{"formula": "a-SiO2, surface OH number density = 4.1 per nm²", "case": "etch step (*O)2Si(OH)2 + HF(g) + H2O(g) → (*O)SiF(OH)2 + *OH + H2O(g) (HF breaking the Si-O back bond, with H2O as the proton's relay), Si site with initial Si–O bond lengths of 1.60, 1.63, 1.64 and 1.64 Å, cell area 1.45 nm²", "xc": "transition-state theory on rev-vdW-DF2//r2SCAN+rVV10", "remark": "r2SCAN+rVV10 missed its lab check on barriers; one patch of a glass that a learned potential made; one site of one small amorphous model; the surface is metastable, as it has a lower form", "common logarithm of the elementary-step rate constant in s⁻¹ at 25 °C, referenced to the adsorbed state": -5.2, "common logarithm of the elementary-step rate constant in s⁻¹ at 250 °C, referenced to the adsorbed state": 1.9, "common logarithm of the elementary-step rate constant in s⁻¹ at 600 °C, referenced to the adsorbed state": 5.7}
{"formula": "non-crystalline Ta2O5 with 4.7 surface OH per nm²", "case": "reaction O-H* + O-Ta(NtBu)(NEt2)2* → (O)2Ta(NtBu)(NEt2)* + HNEt2 (later ligand exchange; following O-H* + Ta(NtBu)(NEt2)3 → O-Ta(NtBu)(NEt2)2* + HNEt2; the grafted Ta is bonded to one O of the surface), A = 1.27 nm² per surface cell", "xc": "transition-state theory on r2SCAN+rVV10", "remark": "this method missed its lab check on barriers; may be largely strain; one patch of a glass that a learned potential made; other bonds change too; the starting surface has a lower form", "log10 of the rate constant in s⁻¹ at 100 °C": 6.8, "log10 of the rate constant in s⁻¹ at 200 °C": 8.0, "log10 of the rate constant in s⁻¹ at 300 °C": 8.8, "log10 of the rate constant in s⁻¹ at 400 °C": 9.4}
{"formula": "β-Si3N4(10-10) with NH2 and NH coverages of 4.5 and 4.5 nm⁻²", "case": "etch step (*N)Si(OH)3 + H2O(g) + H2O(g) → *NH + H2O(g) + Si(OH)4(g) (H2O breaking the last Si-N back bond, with a second H2O as the proton's relay; once the site has reacted with 2 H2O; the site also has a dative bond to *NH2), simulation cell of 1.32 nm²", "xc": "transition-state theory on RPBE//r2SCAN+rVV10", "remark": "r2SCAN+rVV10 missed its lab check on barriers; a barrierless path may exist; a higher saddle may lie on the way; a lower path may exist", "decadic logarithm of the barrier-crossing rate constant in s⁻¹ from the adsorbed state at 25 °C": -2.1, "decadic logarithm of the barrier-crossing rate constant in s⁻¹ from the adsorbed state at 250 °C": 4.1}
{"formula": "Ge(111):Br (1 Br per top Ge)", "case": "etch step (*Ge)2GeBr2 → the surface without it + GeBr2(g) (GeBr2 leaving; once the site has reacted with 1 HBr), simulation cell of 1.25 nm²", "xc": "transition-state theory on HSE06-D3(BJ)//r2SCAN+rVV10", "remark": "r2SCAN+rVV10 missed its lab check on barriers; includes the relief of any strain from the step before; includes the strain of a crowded layer", "log10(k/s⁻¹) for barrier crossing at 25 °C": 3.9, "log10(k/s⁻¹) for barrier crossing at 250 °C": 8.1, "log10(k/s⁻¹) for barrier crossing at 600 °C": 10.3}